DFT results

DFT (PBE) gives a P-on-Se substitution (P_Se) (next to 2 Mo and 1 W) in a sheet of ordered W₀.₅Mo₀.₅Se₂ (1 out of 24) a calculated largest Eg near the Fermi energy of 1.523 eV and a calculated energy of the lowest unoccupied state relative to the highest occupied state of 0.000 eV.

DFT (r2SCAN) gives the (11-20) surface of In2PSb (P3m1) (4.4 Å film) a CBM depth below vacuum of 3.6 eV.

PET-OMAD-S (machine-learned potential) gives a Ge-on-Si substitution (Ge_Si) (9-fold site) in Pt₂Si (No. 157) (1 out of 9) a ΔE_sub of 1.0 eV.

DFT (LDA) predicts that a Pb-on-In substitution (Pb_In) (next to 4 P) in ordered InP₀.₅As₀.₅ (No. 115) (6.25% Pb doping) has a unit-cell edge length a of 4.208 Å, a lattice parameter c of 11.85 Å, a mean dopant-site bond length (CN = 4) of 2.669 Å and a relative change in volume per atom of 1.494 %.

DFT (PBE) predicts that the AuCuHf₄ (100) surface (No. 12) (22.9 Å thin film) has a vacuum work function of 3.9 eV.

PBE+D3 predicts that a neutral Ge vacancy (V_Ge) in ordered Sn₀.₅Ge₀.₅Se₂ (No. 82) (biaxial ε∥ = +0.8% on (001), 30 atoms/cell) has a calculated largest Eg near the Fermi energy of 1.180 eV and a calculated energy of the lowest unoccupied state relative to the highest occupied state of 1.180 eV.

PBE0@PBE predicts that a (010) film of MgZn2S3 (about 12 Å thick ({110} on the underlying cubic axes), with Se for the outermost S) has a calculated bandgap of 4.1 eV.

DFT (r2SCAN) gives the B19 IrW (100) surface (No. 51) (6.7 Å thin film) a surface formation energy of 2.9 J m⁻².

DFT (PBEsol) gives GeIrPtSi (No. 26) (remark: without LO-TO splitting) a maximum zone-center phonon frequency (no LO-TO splitting) of 400 cm-1.

HSE06@PBE predicts that the (010) surface of HfZrO4 (Pc) (10.1 Å film) has a calculated Eg^dir of 5.328 eV.

DFT (PBE) predicts that the tetragonal PSn (100) surface (7.7 Å thin film) has a mean distance to the closest neighbouring atom of 2.596 Å, a slab thickness between the outermost nuclei of 5.643 Å and a smallest interatomic separation of 2.576 Å.

DFT (PBEsol) predicts that SZr (No. 59) (ε_biaxial = +1%, strain plane (100)) has a DOS within ~0.4 eV of EF of 0.612 states/eV per atom.